First-principles data

rhombohedral BiAlO3 (space group R3c) | r²SCAN+rVV10 | total magnetic moment per atom 0.00 μB/atom
HgInGaS4 (space group I-4) | r²SCAN+rVV10 | total magnetic moment per atom 0.00 μB/atom